First-principles data

Crystal & Case & Method & Remark & Result \\
\hline
gas-phase dissociative electron attachment e⁻ + ZnH(OMe) → Zn(OMe) + H⁻ & - & CCSD(T)//ωB97X-D3(BJ) & not checked against measurements & reaction threshold energy from thermochemistry at 0 K 2.75 eV \\
dissociation of CHF2O into COF2 and H in the gas phase & parent molecule: difluoromethoxy radical & PBE0-D3(BJ)//ωB97X-D3(BJ) & not checked against measurements & bond dissociation energy D_0 0.25 eV \\
layered hexagonal (held flat) GaN with compensating vacancies on 2.08% of the cation sites and compensating vacancies on 2.08% of the N sites & stress-free, Ga47N47 cell & DFT (r2SCAN) & - & a-axis lattice constant 3.311 angstrom; c-axis lattice parameter 4.722 angstrom \\
gas-phase ion-pair formation e⁻ + GaMe2(StBu) → GaMe2⁺ + StBu⁻ + e⁻ & - & B2GP-PLYP-D3(BJ)//ωB97X-D3(BJ) & not checked against measurements & reaction threshold energy from thermochemistry at 0 K 7.55 eV \\